Computed values

[r²SCANh] KAgGeCl6 [F-43m]: calculated minimum direct band gap = 2.934 eV
[DD-r²SCANH] Li2HgSnSeTe3 [Cm]: calculated minimum direct band gap = 1.467 eV
[PBEsol+D3] RbHS [P21/m], on the lattice of CsHS: calculated minimum direct band gap = 2.819 eV
[TPSS] K2PtSe2 [Immm], +0.75% shear strain between [100] and [010]: calculated minimum direct band gap = 1.638 eV
[LDA] ZnAl2SeTe3 [P1], -0.75% uniaxial strain along [001]: calculated minimum direct band gap = 1.482 eV
[HSE12] ordered Mg0.5Cd0.5S [R3m], at 1.5 GPa: calculated minimum direct band gap = 3.366 eV
[HSE06] TlSnI3 [R-3]: calculated minimum direct band gap = 2.597 eV
[r2SCAN] Ba2CuO2I [R-3m]: calculated minimum direct band gap = 2.488 eV
[HSE06] NaGaS2 [I-42d]: calculated minimum direct band gap = 3.829 eV
[HSE06] Ga4AlPAs4 [R3m]: calculated minimum direct band gap = 1.573 eV
[DD-RSH-CAM] CsTlBr2 [R-3m]: calculated minimum direct band gap = 5.557 eV
[HSE06] InSbO4 [I41/amd]: calculated minimum direct band gap = 2.658 eV
[TPSSh] HgZn7S6Te2 [P3m1], +1% biaxial strain in the (0001) plane: calculated minimum direct band gap = 0.862 eV
[GLLB-SC] chalcopyrite ZnSnN2 [I-42d]: calculated minimum direct band gap = 0.704 eV
[M11-L] KCaCoH6 [F-43m]: calculated minimum direct band gap = 3.713 eV
[DD-RSH-CAM] K2CdGeS4 [C2], on the lattice of K2CdSnS4: calculated minimum direct band gap = 4.165 eV
[HSE06] NaIrS2 [P3m1]: calculated minimum direct band gap = 2.327 eV
[r2SCAN] Li2SiN2 [I4/mmm]: calculated minimum direct band gap = 2.036 eV
[HSE06] AgHg2InSe4 [I-42m], -3% biaxial strain in the (001) plane: calculated minimum direct band gap = 0.365 eV, strain energy per atom = 8.569 meV atom⁻¹, average in-plane normal stress (+ tensile, − compressive) = -1.557 GPa
[HSE06] AuLiCuPSe4 [I-4], +1.5% uniaxial strain along [001], other dimensions held: calculated minimum direct band gap = 1.467 eV, strain energy per atom = 0.914 meV atom⁻¹, uniaxial tensile stress (negative in compression) = 0.871 GPa
[TASK] zincite (ZnO), -3% biaxial strain in the (10-10) plane, other dimensions held: calculated minimum direct band gap = 2.086 eV [measured: unstrained ZnO (P63mc): band gap 3.3 eV (298 K)]
[evGW@r²SCAN] GaAl3AsSb3 [R3m]: calculated minimum direct band gap = 1.254 eV
[HSE06] ordered Ga0.5Al0.5As [P3m1], +1% biaxial strain in the (0001) plane: calculated minimum direct band gap = 1.458 eV
[sX-LDA] LaYO3 [P3m1], -2.25% biaxial strain in the (0001) plane: calculated minimum direct band gap = 5.740 eV